r2SCAN+rVV10 run on cluster of 5 nickel atoms on the otherwise adsorbate-free (110) face of rutile TiO2, most stable isomer lying flat on the surface (remark: depends on the slab's thickness) finished: d_min(Ni-Ni) in the cluster = 2.43 Å, shortest interatomic distance to O in the surface = 1.96 Å, cluster charge by Bader (QTAIM) partitioning = 1.23 e, ms of the cluster (Hirshfeld, net) = 0.0 μB, cluster–support adhesion energy, E_adh (gas-phase cluster fixed in the adsorbed geometry as reference, positive for binding) = 7.90 eV